First-principles data

Compound & System & Theory & Remark & Ga 1s binding energy shift without final-state effects, relative to the Ga average in the defect-free film [eV] & Defect-induced initial-state shift in the Ga 1s binding energy of the same atom [eV] \\
\hline
amorphous InGaZnO4 & Ga atom (bonded to 4 O; to 5 O without the defect; 2.30 Å from the defect) at an O vacancy (charge +2; the missing O was bonded to 1 In, 1 Ga and 1 Zn; nearest metals Ga at 2.3 Å, In at 2.5 Å, Zn at 2.7 Å, Ga at 2.7 Å and Ga at 3.2 Å) & DFT-r2SCAN & not checked against measurements; a learned potential made the glass; without the cell's charged background, about 0.2 eV higher per unit of positive charge; with the core hole its sign may differ & 0.94 & 0.51 \\
amorphous Ga2O3 & Ga atom (bonded to 5 O; 3.21 Å from the defect) at interstitial H (charge -1; as a hydroxyl; nearest metals Ga at 2.4 Å, Ga at 2.5 Å, Ga at 2.5 Å, Ga at 2.6 Å and Ga at 2.9 Å) & DFT-r2SCAN & not checked against measurements; a learned potential made the glass; metals trap two of the electrons, and in HSE06 such forms are almost never as stable as charge +1; without the cell's charged background, about 0.2 eV higher per unit of positive charge; with the core hole its sign may differ & -0.04 & 0.03 \\
amorphous oxide of In and Ga in the atomic ratio 1:1 & Ga atom (bonded to 5 O; to 4 O without the defect; 3.61 Å from the defect) at interstitial H (charge -1; as H on metal; nearest metals In at 1.9 Å, In at 2.3 Å, In at 2.7 Å, In at 3.2 Å and Ga at 3.4 Å) & DFT-r2SCAN & not checked against measurements; a learned potential made the glass; usually not the lowest form at this charge; without the cell's charged background, about 0.2 eV higher per unit of positive charge; with the core hole its sign may differ & 0.07 & -0.21 \\